First-principles data

According to ωB97M-V//ωB97X-D3(BJ), bond cleavage in gaseous CoI(CO)₂⁻ yielding Co(CO)₂⁻ and a neutral I atom (remark: not checked against measurements; unsure, as CCSD(T) disagrees; spin-contaminated; a ground state's spin is unsure) has an energy of dissociation at 0 K of 3.69 eV.
At the ωB97M-V//ωB97X-D3(BJ) level, the gas-phase dissociation AlH3(thf)⁺ → AlH2(thf)⁺ + H (thf: tetrahydrofuran) (remark: not checked against measurements) shows an energy of dissociation at 0 K of 0.23 eV.
At the ωB97M-V//ωB97X-D3(BJ) level, the gas-phase dissociation RuCl2⁻ → RuCl⁻ + Cl (remark: not checked against measurements) shows an energy of dissociation at 0 K of 5.32 eV.
At the ωB97M-V//ωB97X-D3(BJ) level, the gas-phase dissociation TaEtCl⁻ → TaEt + Cl⁻ (remark: not checked against measurements; a ground state's spin is unsure) shows an energy of dissociation at 0 K of 2.37 eV.
At the ωB97M-V//ωB97X-D3(BJ) level, the gas-phase dissociation Ti(MeCp)F3⁻ → Ti(MeCp)F2 + F⁻ (remark: not checked against measurements) shows an energy of dissociation at 0 K of 3.20 eV.
According to ωB97M-V//ωB97X-D3(BJ), the gas-phase dissociation AlBr3(OMe2)⁺ → AlBr3 + Me2O⁺ (remark: not checked against measurements) has an energy of dissociation at 0 K of 1.76 eV.
At the ωB97M-V//ωB97X-D3(BJ) level, the removal of one neutral bromine atom from a free, rearranged TaBr₅⁺ ion to leave TaBr₄⁺ (remark: not checked against measurements) shows an energy of dissociation at 0 K of 0.38 eV.
At the ωB97M-V//ωB97X-D3(BJ) level, anion dissociation (GeCl₃Br⁻ → GeCl₂Br + Cl⁻, gas phase) (remark: not checked against measurements) shows an energy of dissociation at 0 K of 2.21 eV.
At the ωB97M-V//ωB97X-D3(BJ) level, the gas-phase dissociation Ga(allyl)Me2⁺ → Ga(allyl)Me⁺ + CH3 (remark: not checked against measurements) shows an energy of dissociation at 0 K of 1.55 eV.
At the ωB97M-V//ωB97X-D3(BJ) level, the gas-phase dissociation HfCl2(NMe2)2⁺ → HfCl(NMe2)2⁺ + Cl (remark: not checked against measurements) shows an energy of dissociation at 0 K of 3.60 eV.
According to ωB97M-V//ωB97X-D3(BJ), the gas-phase dissociation Si(tBu)Cl2⁻ → Si(tBu)Cl + Cl⁻ (remark: not checked against measurements) has an energy of dissociation at 0 K of 2.11 eV.
According to ωB97M-V//ωB97X-D3(BJ), the gas-phase dissociation GaH3(NHMe2)⁺ (in loosely held pieces) → GaH3⁺ (as loosely held pieces) + HNMe2 (remark: not checked against measurements) has an energy of dissociation at 0 K of 3.15 eV.
According to ωB97M-V//ωB97X-D3(BJ), bond cleavage in gaseous FeCl₂(CO)₄⁻ yielding FeCl(CO)₄⁻ and a neutral Cl atom (remark: not checked against measurements; far from the other functionals; the double hybrid and the other functionals disagree) has an energy of dissociation at 0 K of 2.52 eV.
At the ωB97M-V//ωB97X-D3(BJ) level, the gas-phase dissociation Ta(NEt)Br3⁻ → TaBr3 + NEt⁻ (remark: not checked against measurements; a ground state's spin is unsure) shows an energy of dissociation at 0 K of 7.39 eV.
According to ωB97M-V//ωB97X-D3(BJ), the gas-phase dissociation MoEt⁻ → Mo⁻ + C2H5 (remark: not checked against measurements) has an energy of dissociation at 0 K of 1.79 eV.
According to ωB97M-V//ωB97X-D3(BJ), the gas-phase dissociation Mo(CF3)Cl5⁺ (rearranged) → Mo(CF3)Cl4⁺ (rearranged) + Cl (remark: not checked against measurements) has an energy of dissociation at 0 K of 2.56 eV.
According to ωB97M-V//ωB97X-D3(BJ), the gas-phase dissociation SnH2(iPr)⁺ → SnH(iPr) + H⁺ (remark: not checked against measurements) has an energy of dissociation at 0 K of 8.59 eV.
According to ωB97M-V//ωB97X-D3(BJ), the gas-phase dissociation RhH(CO)3⁻ → Rh(CO)3⁻ + H (remark: not checked against measurements) has an energy of dissociation at 0 K of 1.91 eV.
At the ωB97M-V//ωB97X-D3(BJ) level, the decomposition of gaseous CH₂FI⁻ (loosely associated fragments) into neutral CHFI and the H⁻ anion (remark: not checked against measurements) shows an energy of dissociation at 0 K of 4.43 eV.
At the ωB97M-V//ωB97X-D3(BJ) level, the gas-phase dissociation i-C3F7I⁺ → CF3CICF3⁺ + F (parent molecule: heptafluoro-2-iodopropane) (remark: not checked against measurements) shows an energy of dissociation at 0 K of 3.55 eV.
According to ωB97M-V//ωB97X-D3(BJ), the gas-phase dissociation CH2FCH2⁺ (rearranged) → CH2F + CH2⁺ (parent molecule: 2-fluoroethyl radical) (remark: not checked against measurements) has an energy of dissociation at 0 K of 6.99 eV.
According to ωB97M-V//ωB97X-D3(BJ), the gas-phase fragmentation of the rearranged NbH₅⁺ cation to H⁺ and neutral NbH₄ (remark: not checked against measurements) has an energy of dissociation at 0 K of 8.06 eV.
At the ωB97M-V//ωB97X-D3(BJ) level, the gas-phase dissociation RuEt(CO)⁺ (rearranged) → Ru(CO)⁺ + C2H5 (remark: not checked against measurements; a ground state's spin is unsure) shows an energy of dissociation at 0 K of 2.87 eV.
According to ωB97M-V//ωB97X-D3(BJ), anion dissociation (TaCl₄(NSi₂H₆)⁻ → TaCl₃(NSi₂H₆) + Cl⁻, gas phase) (remark: not checked against measurements) has an energy of dissociation at 0 K of 2.69 eV.